## AlCu$_2$Ti [P4mm]
PBE results
E$_{form}$: -0.20 eV/atom